First-principles data

[r2SCAN shifted to the HSE06 gap] triclinic CuIn2GeO6 [P1]: onset of direct absorption at 1 per μm = 3.10 eV, theoretical onset above band gap = 0.00 eV, onset of direct absorption at 10 per μm = 3.15 eV, direct absorption at 589 nm = 0.00 per μm, efficiency of an ideal solar cell 0.5 μm thick by direct absorption = 2.6 %
[r2SCAN shifted to the HSE06 gap] trigonal InGeTaO6 [P-31c]: onset of direct absorption at 1 per μm = 5.15 eV, theoretical onset above band gap = 0.39 eV, onset of direct absorption at 10 per μm = 5.55 eV, direct absorption at 589 nm = 0.00 per μm, efficiency of an ideal solar cell 0.5 μm thick by direct absorption = 0.0 %
[r2SCAN+U shifted to the HSE06 gap] monoclinic CuNi(SO4)2 [P21/c]: onset of direct absorption at 1 per μm = 3.91 eV, theoretical onset above band gap = 0.04 eV, onset of direct absorption at 10 per μm = 4.12 eV, direct absorption at 589 nm = 0.00 per μm, efficiency of an ideal solar cell 0.5 μm thick by direct absorption = 0.1 %
[r2SCAN shifted to the HSE06 gap] anglesite (plumbous sulfate): onset of direct absorption at 1 per μm = 6.03 eV, theoretical onset above band gap = 0.43 eV, onset of direct absorption at 10 per μm = 6.37 eV, direct absorption at 589 nm = 0.00 per μm, efficiency of an ideal solar cell 0.5 μm thick by direct absorption = 0.0 %
[r2SCAN+rVV10 shifted to the HSE06 gap] triclinic C10H10Br6N2O2U [P-1]: onset of direct absorption at 1 per μm = 3.83 eV, theoretical onset above band gap = 0.18 eV, onset of direct absorption at 10 per μm = 3.88 eV, direct absorption at 589 nm = 0.00 per μm, efficiency of an ideal solar cell 0.5 μm thick by direct absorption = 0.3 %
[r2SCAN shifted to the HSE06 gap + SOC] monoclinic Bi(SO4)F [C2/m]: onset of direct absorption at 1 per μm = 4.79 eV, theoretical onset above band gap = 0.01 eV, onset of direct absorption at 10 per μm = 5.03 eV, direct absorption at 589 nm = 0.00 per μm, efficiency of an ideal solar cell 0.5 μm thick by direct absorption = 0.0 %
[r2SCAN+U shifted to the HSE06 gap] LiFe(SO4)(OH) [P21/c]: onset of direct absorption at 1 per μm = 4.45 eV, theoretical onset above band gap = 0.27 eV, onset of direct absorption at 10 per μm = 7.01 eV, direct absorption at 589 nm = 0.00 per μm, efficiency of an ideal solar cell 0.5 μm thick by direct absorption = 0.0 %
[r2SCAN shifted to the HSE06 gap] EuB5O7F3 [Cmc21]: onset of direct absorption at 1 per μm = 4.90 eV, theoretical onset above band gap = 0.90 eV, onset of direct absorption at 10 per μm = 5.05 eV, direct absorption at 589 nm = 0.00 per μm, efficiency of an ideal solar cell 0.5 μm thick by direct absorption = 0.0 %
[r2SCAN shifted to the HSE06 gap] tetragonal NaBa4CuO4(CO3)2 [I-42m]: onset of direct absorption at 1 per μm = 3.72 eV, theoretical onset above band gap = 0.92 eV, onset of direct absorption at 10 per μm = 3.77 eV, direct absorption at 589 nm = 0.00 per μm, efficiency of an ideal solar cell 0.5 μm thick by direct absorption = 0.4 %
[r2SCAN shifted to the HSE06 gap] vuagnatite (CaAlSiO4(OH)): onset of direct absorption at 1 per μm = 7.77 eV, theoretical onset above band gap = 0.41 eV, onset of direct absorption at 10 per μm = 8.65 eV, direct absorption at 589 nm = 0.00 per μm, efficiency of an ideal solar cell 0.5 μm thick by direct absorption = 0.0 %
[r2SCAN shifted to the HSE06 gap] triclinic Gd4Hf3O12 [P-1]: onset of direct absorption at 1 per μm = 5.92 eV, theoretical onset above band gap = 0.11 eV, onset of direct absorption at 10 per μm = 6.36 eV, direct absorption at 589 nm = 0.00 per μm, efficiency of an ideal solar cell 0.5 μm thick by direct absorption = 0.0 %
[r2SCAN shifted to the HSE06 gap] CuMgP2O7 [P-1]: onset of direct absorption at 1 per μm = 4.27 eV, theoretical onset above band gap = 0.06 eV, onset of direct absorption at 10 per μm = 4.47 eV, direct absorption at 589 nm = 0.00 per μm, efficiency of an ideal solar cell 0.5 μm thick by direct absorption = 0.0 %
[r2SCAN+rVV10 shifted to the HSE06 gap] C18H14Te [C2/c]: onset of direct absorption at 1 per μm = 3.45 eV, theoretical onset above band gap = 0.18 eV, onset of direct absorption at 10 per μm = 4.14 eV, direct absorption at 589 nm = 0.00 per μm, efficiency of an ideal solar cell 0.5 μm thick by direct absorption = 1.6 %
[r2SCAN+U+rVV10 shifted to the HSE06 gap] triclinic C2H7K2NO13V2 [P-1]: onset of direct absorption at 1 per μm = 4.19 eV, theoretical onset above band gap = 0.00 eV, onset of direct absorption at 10 per μm = 4.35 eV, direct absorption at 589 nm = 0.00 per μm, efficiency of an ideal solar cell 0.5 μm thick by direct absorption = 0.0 %
[r2SCAN+rVV10 shifted to the HSE06 gap] triclinic C24H34CoN2O10 [P-1]: onset of direct absorption at 1 per μm = 5.03 eV, theoretical onset above band gap = 0.81 eV, onset of direct absorption at 10 per μm = 7.13 eV, direct absorption at 589 nm = 0.00 per μm, efficiency of an ideal solar cell 0.5 μm thick by direct absorption = 0.0 %
[r2SCAN+rVV10 shifted to the HSE06 gap] orthorhombic C4H16Cl6N2Ti [Pnnm]: onset of direct absorption at 1 per μm = 3.80 eV, theoretical onset above band gap = 0.20 eV, onset of direct absorption at 10 per μm = 3.87 eV, direct absorption at 589 nm = 0.00 per μm, efficiency of an ideal solar cell 0.5 μm thick by direct absorption = 0.4 %
[r2SCAN+rVV10 shifted to the HSE06 gap] triclinic C8H9NO6 [P-1]: onset of direct absorption at 1 per μm = 3.88 eV, theoretical onset above band gap = 0.05 eV, onset of direct absorption at 10 per μm = 4.17 eV, direct absorption at 589 nm = 0.00 per μm, efficiency of an ideal solar cell 0.5 μm thick by direct absorption = 0.1 %
[r2SCAN+rVV10 shifted to the HSE06 gap] monoclinic C14H14Br2N4Pb [P2/c]: onset of direct absorption at 1 per μm = 2.97 eV, theoretical onset above band gap = 0.04 eV, onset of direct absorption at 10 per μm = 3.66 eV, direct absorption at 589 nm = 0.00 per μm, efficiency of an ideal solar cell 0.5 μm thick by direct absorption = 3.7 %
[r2SCAN shifted to the HSE06 gap] monoclinic rubidium trifluoromethanolate [P21/c]: onset of direct absorption at 1 per μm = 8.41 eV, theoretical onset above band gap = 0.10 eV, onset of direct absorption at 10 per μm = 10.34 eV, direct absorption at 589 nm = 0.00 per μm, efficiency of an ideal solar cell 0.5 μm thick by direct absorption = 0.0 %
[r2SCAN+rVV10 shifted to the HSE06 gap] monoclinic RbNaYCl5 [C2/c]: onset of direct absorption at 1 per μm = 6.44 eV, theoretical onset above band gap = 0.18 eV, onset of direct absorption at 10 per μm = 6.65 eV, direct absorption at 589 nm = 0.00 per μm, efficiency of an ideal solar cell 0.5 μm thick by direct absorption = 0.0 %
[r2SCAN+U shifted to the HSE06 gap] orthorhombic nickel(III) phosphate [Pna21]: onset of direct absorption at 1 per μm = 3.04 eV, theoretical onset above band gap = 0.03 eV, onset of direct absorption at 10 per μm = 3.16 eV, direct absorption at 589 nm = 0.00 per μm, efficiency of an ideal solar cell 0.5 μm thick by direct absorption = 4.1 %
[r2SCAN+rVV10 shifted to the HSE06 gap] tetragonal Cs2PaOCl5 [I4mm]: onset of direct absorption at 1 per μm = 5.48 eV, theoretical onset above band gap = 0.23 eV, onset of direct absorption at 10 per μm = 5.74 eV, direct absorption at 589 nm = 0.00 per μm, efficiency of an ideal solar cell 0.5 μm thick by direct absorption = 0.0 %
[r2SCAN+rVV10 shifted to the HSE06 gap] rhombohedral Na3LaS3 [R-3]: onset of direct absorption at 1 per μm = 4.16 eV, theoretical onset above band gap = 0.03 eV, onset of direct absorption at 10 per μm = 4.44 eV, direct absorption at 589 nm = 0.00 per μm, efficiency of an ideal solar cell 0.5 μm thick by direct absorption = 0.0 %
[r2SCAN shifted to the HSE06 gap] AgH3F4 [R-3c]: onset of direct absorption at 1 per μm = 5.78 eV, theoretical onset above band gap = 1.03 eV, onset of direct absorption at 10 per μm = 8.87 eV, direct absorption at 589 nm = 0.00 per μm, efficiency of an ideal solar cell 0.5 μm thick by direct absorption = 0.0 %
[r2SCAN shifted to the HSE06 gap] tetragonal TbZn2PN4 [I-42m] (remark: 4f levels left out): onset of direct absorption at 1 per μm = 4.27 eV, theoretical onset above band gap = 0.48 eV, onset of direct absorption at 10 per μm = 4.59 eV, direct absorption at 589 nm = 0.00 per μm, efficiency of an ideal solar cell 0.5 μm thick by direct absorption = 0.0 %
[r2SCAN shifted to the HSE06 gap] NaAl(PO4)F [C2/c]: onset of direct absorption at 1 per μm = 9.00 eV, theoretical onset above band gap = 1.25 eV, onset of direct absorption at 10 per μm = 9.60 eV, direct absorption at 589 nm = 0.00 per μm, efficiency of an ideal solar cell 0.5 μm thick by direct absorption = 0.0 %
[r2SCAN shifted to the HSE06 gap] tetragonal LiErF4 [I41/a] (remark: 4f levels left out): onset of direct absorption at 1 per μm = 10.33 eV, theoretical onset above band gap = 0.04 eV, onset of direct absorption at 10 per μm = 10.90 eV, direct absorption at 589 nm = 0.00 per μm, efficiency of an ideal solar cell 0.5 μm thick by direct absorption = 0.0 %
[r2SCAN+U shifted to the HSE06 gap] monoclinic Na3Fe3(PO4)4 [C2/c]: onset of direct absorption at 1 per μm = 3.79 eV, theoretical onset above band gap = 0.03 eV, onset of direct absorption at 10 per μm = 4.08 eV, direct absorption at 589 nm = 0.00 per μm, efficiency of an ideal solar cell 0.5 μm thick by direct absorption = 0.3 %
[r2SCAN shifted to the HSE06 gap] rhombohedral Rb2TlSbF6 [R3]: onset of direct absorption at 1 per μm = 5.37 eV, theoretical onset above band gap = 0.38 eV, onset of direct absorption at 10 per μm = 5.63 eV, direct absorption at 589 nm = 0.00 per μm, efficiency of an ideal solar cell 0.5 μm thick by direct absorption = 0.0 %
[r2SCAN shifted to the HSE06 gap] trigonal ZnGeTeO6 [P-31c]: onset of direct absorption at 1 per μm = 4.17 eV, theoretical onset above band gap = 0.22 eV, onset of direct absorption at 10 per μm = 5.56 eV, direct absorption at 589 nm = 0.00 per μm, efficiency of an ideal solar cell 0.5 μm thick by direct absorption = 0.0 %
[r2SCAN+rVV10 shifted to the HSE06 gap] monoclinic C5H8N4O4 [Cc]: onset of direct absorption at 1 per μm = 5.36 eV, theoretical onset above band gap = 0.44 eV, onset of direct absorption at 10 per μm = 5.81 eV, direct absorption at 589 nm = 0.00 per μm, efficiency of an ideal solar cell 0.5 μm thick by direct absorption = 0.0 %
[r2SCAN+rVV10 shifted to the HSE06 gap] C12H10O2S2 [P21/c]: onset of direct absorption at 1 per μm = 3.90 eV, theoretical onset above band gap = 0.10 eV, onset of direct absorption at 10 per μm = 4.03 eV, direct absorption at 589 nm = 0.00 per μm, efficiency of an ideal solar cell 0.5 μm thick by direct absorption = 0.1 %